Compound; Symmetry; System; Theory; Remark; Result
3-layer WS₂ slab with the stacking sequence AbA BcB CaC; -; sites lettered from the bottom, anions in capitals, doped by two symmetric gates, carriers at 300 K, atoms held fixed; r2SCAN+rVV10; not checked against measurements; "share of the carriers on layer 1 from the bottom with 3×10¹³ holes per cm² 0.21; share of the carriers on layer 2 from the bottom with 3×10¹³ holes per cm² 0.49; share of the carriers on layer 3 from the bottom with 3×10¹³ holes per cm² 0.30; share of the carriers on layer 1 from the bottom with 1×10¹³ holes per cm² 0.18; share of the carriers on layer 2 from the bottom with 1×10¹³ holes per cm² 0.54; share of the carriers on layer 3 from the bottom with 1×10¹³ holes per cm² 0.28"
the gas-phase dissociation CF3COF⁺ → CF3CO⁺ + F; -; parent molecule: trifluoroacetyl fluoride; ωB97M-V//ωB97X-D3(BJ); not checked against measurements; dissociation energy at 0 K 1.45 eV
adsorbate-free monoclinic HfO₂(-111) surface; -; ordered monolayer of the thiol C12H23F3S (R-SH → RS* + H*, R = 12,12,12-trifluorododecyl, H* on a surface anion), 2.29 molecules per nm², 1 per cell; r2SCAN+rVV10 on rev-vdW-DF2 geometries; "this kind of calculation missed its lab check; such changes were mostly too negative"; change in work function on coating (the step in the vacuum level, with no band bending) -0.40 eV
clean ruthenium (0001) surface; -; benzotriazole adsorbed, 1.01 nm² cell; r2SCAN+rVV10; -; "shortest distance from the molecule's N to the surface's Ru 2.11 Å; shortest distance from the molecule's C to the surface's Ru 2.19 Å; elongation of the molecule's most stretched N-N bond on adsorption 10 %; net Bader charge of the adsorbed molecule -0.93 e"
amorphous SiO2 with 4.1 OH per nm²; -; "trimethylaluminium adsorbed on a full inhibitor layer of acetic acid (bound by AcOH + OH* → C2H3O2* + H2O; 3.4 per nm²), less one molecule per cell,, 1.45 nm² cell"; transition-state theory on HSE06-D3(BJ)//r2SCAN+rVV10; "not checked against measurements; one patch of a glass that a learned potential made; the slab has a lower form; with estimated vibrations"; "Arrhenius activation energy of molecular desorption (250 °C) 1.03 eV; log10 of the rate constant of molecular desorption in s⁻¹ (150 °C) 6.2; log10 of the rate constant of molecular desorption in s⁻¹ (250 °C) 8.6; log10 of the rate constant of molecular desorption in s⁻¹ (350 °C) 10.2"
gas-phase reaction Se(NMe2)2 + NH3 → Se(NH2)(NMe2) + HNMe2; -; -; PBE0-D3(BJ)//ωB97M-V; "not checked against measurements; the barrier from the reactants' complex may be much higher"; activation enthalpy at 298 K (one step, from separated reactants) 125.9 kJ/mol
the reaction Al(CH3CH(CH2)CH3)2I* → Al(CH3CH(CH2)CH3)I* + CH3CH(CH2)CH3* on Al-terminated θ-CuAl2(001); -; -; harmonic transition-state theory on optB88-vdW//rev-vdW-DF2; "the same calculation in rev-vdW-DF2 missed its lab check on barriers; an earlier saddle may be higher; no saddle was found on the path"; "log10 of the forward rate constant in s⁻¹ (200 °C) 10.4; log10 of the forward rate constant in s⁻¹ (300 °C) 11.0; log10 of the forward rate constant in s⁻¹ (400 °C) 11.4; log10 of the backward rate constant in s⁻¹ (300 °C, per site at unit coverages) 9.4; log10 of the reaction probability per collision from the gas (300 °C) 0.0"
diamond-cubic Ge; Fd-3m; Mn substitutional, in its lowest form at each charge; DFT-r2SCAN; -; "relaxation volume (charge -2, Fermi level at the valence band top) 6.9 Å³; relaxation volume (charge -2, Fermi level at the conduction band bottom) -8.0 Å³; slope of the formation energy with tensile biaxial strain in the (001) plane (charge -2, Fermi level at the valence band top) -40 meV/%; slope of the formation energy with tensile strain under uniaxial stress along [110] (charge -2, Fermi level at the valence band top) -20 meV/%"
cyclic adsorbate cyclo[CH₂CH₂CH₂CH₂CHCH] on a Mo(111) slab; -; -; rev-vdW-DF2; -; "zero-point energy change on adsorption -0.08 eV; net Bader charge on the adsorbate -0.77 e; work function change on adsorption (one adsorbate per 1.2 nm²) -0.69 eV; highest harmonic wavenumber of the adsorbate 2972 cm-1"
unsupported 6-cation-layer ZrO₂ (100) slab cleaved from the antipolar Pbca phase; -; indexed on a 10.1 × 5.3 × 5.1 Å cell, with 1 × (O replaced by NH) on each face per 27 Å² cell; r2SCAN+rVV10; not checked against measurements; "change from the bulk in the spacing between cation layers 1 and 2 (counted from the surface, mean of both faces) 9.0 %; change from the bulk in the spacing between cation layers 2 and 3 (counted from the surface, mean of both faces) -0.2 %; change from the bulk in the spacing between cation layers 3 and 4 (counted from the surface, mean of both faces) 0.4 %"
adsorbate-free Si(100) with tilted dimers in a p(2×2) arrangement; -; band of the umbrella of CH3 bonded to Si (3 modes per cell) at the reacting site after the step SiMe3(NMe2) → SiMe3* + NMe2*, 1.2 nm² cell; r2SCAN+rVV10; the product may have lower forms; "harmonic wavenumber (intensity-weighted mean) 1246 cm-1; harmonic wavenumber with D in place of H 982 cm-1"
Si3N4 on the polar faces of Al0.25Ga0.75N; -; "N atom (bonded to 2 Si at 1.64 to 1.65 Å with an angle of 151°; 3.8 Å from the defect's centre; 1.7 Å into the amorphous Si3N4 from the interface at the N face (000-1) of Al0.25Ga0.75N) at an N vacancy (charge -1; 1.4 Å into the amorphous Si3N4 from the interface at the N face (000-1) of Al0.25Ga0.75N) in a stack"; DFT-HSE06; one small model of the interface; intrinsic-atomic-orbital (IAO) charge of N (ground state) -1.18 e
Hf₀.₅Zr₀.₅O₂ in the tetragonal P42/nmc structure with Gd replacing 6.25% of the cations and F replacing 3.12% of the anions; -; stress-free, one quasi-random Hf15Zr15Gd2O62F2 cell; DFT-r2SCAN; "the same calculation in r2SCAN+rVV10 missed its lab check; the tetragonal cell has distorted in this method"; energy relative to the polar Pca21 phase 45.7 meV per formula unit
5-layer stack of MoS2 in AbA BcB AbA BcB CaC stacking; -; sites lettered from the bottom, anions in capitals; rev-vdW-DF2 with spin-orbit coupling; not checked against measurements; "valence band maximum relative to the vacuum above (at Γ) -5.603 eV; share of the valence band maximum on layer 1 from the bottom 4 %; share of the valence band maximum on layer 2 from the bottom 20 %; share of the valence band maximum on layer 3 from the bottom 31 %; share of the valence band maximum on layer 4 from the bottom 33 %; share of the valence band maximum on layer 5 from the bottom 11 %"
the reaction H2O* + Br* → HBr* + OH* on Si-terminated hexagonal MoSi2(10-11); -; -; optB88-vdW//rev-vdW-DF2; "the same calculation in rev-vdW-DF2 missed its lab check; the surface itself rearranges"; activation barrier from the separately adsorbed reactants 0.49 eV
gas-phase fragmentation [YCl₃(AsH₃)]⁺ → [YCl₃]⁺ + AsH₃; -; -; ωB97M-V//ωB97X-D3(BJ); not checked against measurements; dissociation energy at 0 K 1.67 eV
corundum (Al₂O₃); -; Fe interstitial, charge +1, spin 3/2, about Ci symmetry, nucleus: Fe with 6 O at 2.06 to 2.08 Å and 2 Al at 2.19 Å, part of the defect and with the most spin; DFT-HSE06; "transition-metal guests' couplings missed their lab check; the orbital term is left out, and may be large"; "principal ⁵⁷Fe hyperfine value (smallest in size) -11.9 MHz; principal ⁵⁷Fe hyperfine value (middle in size) -22.0 MHz; principal ⁵⁷Fe hyperfine value (largest in size) -33.3 MHz; core-polarization part of the isotropic ⁵⁷Fe hyperfine coupling -29.4 MHz"
B1-phase AlN with Mg occupying 16.7% and Si occupying 16.7% of cation sites; -; stress-free, one quasi-random Al32Mg8Si8N48 cell; DFT (LDA); not checked against measurements; lattice constant a 4.023 Å
wurtzite BeO; P6₃mc; Zn-for-Be substitution, neutral, 1e20 defects/cm³, averaged over directions; PBEsol (partly with r2SCAN force constants) + T-matrix and Boltzmann transport; the same calculation in r2SCAN missed its lab check; "lattice thermal conductivity at 300 K (with only the defect's mass change) 194 W/(m K); lattice thermal conductivity at 300 K (with only the defect's force-constant change) 242 W/(m K)"
diffusion of the Si self-interstitial along the (112)[1-10] symmetric tilt grain boundary in C11b WSi2; -; -; DFT-r2SCAN; not checked against measurements; segregation energy from the same defect in bulk WSi2 (negative if bound) -4.91 eV
β-Si₃N₄(0001) (6.0 NH₂/nm², 6.0 NH/nm²); -; "C atom (in C5H15N2Si; bonded to 3 H and N; one of 4 alike) of the adsorbed product of the step N-H* + SiMe2(NMe2)2 → N-SiMe(NMe2)2* + CH4, coverage 0.67 per nm²"; PBEsol ΔSCF on r2SCAN+rVV10 geometries; "its lab check passed, but had no case like this; the product may have lower forms"; core-level C 1s binding energy (from the vacuum level of the adsorbate-free surface, calibrated to one measured line) 289.78 eV
clean tungsten (110) surface; -; "reaction Ru(EtCp)2 → C14H17Ru* + H* (by C-H scission; Ru(EtCp)2 = bis(ethylcyclopentadienyl)ruthenium) at a full inhibitor layer of ethanol (bound by EtOH → C2H5O* + ½ H2; 6.7 per nm²), 1.48 nm² cell"; optB88-vdW//r2SCAN+rVV10; "not checked against measurements; an unconfirmed saddle"; "transition-state energy (relative to the separated reactants) 1.54 eV; activation barrier (from the adsorbed state) 2.37 eV; shift of the transition-state energy by the inhibitor (inhibited less uninhibited surface, each at its best site) 4.66 eV"
(Ca, Ti)-codoped w-AlN with Ca on 12.5% and Ti on 12.5% of cation sites; -; stress-free, one quasi-random Al36Ca6Ti6N48 cell; DFT-HSE06; the same calculation in r2SCAN+rVV10 missed its lab check; "optical permittivity perpendicular to c 4.70; optical permittivity along c 4.91"
*Mo(NH₂)Br₂ → *Mo(HBr)(NH)Br on β-Mo₂N(001) (Mo/N termination); -; -; harmonic transition-state theory on r2SCAN+rVV10//rev-vdW-DF2; "the same calculation in rev-vdW-DF2 missed its lab check on barriers; the program warned about an electronic state; only an estimate, as no saddle converged"; log10 of the backward rate constant in s⁻¹ (300 °C) 9.3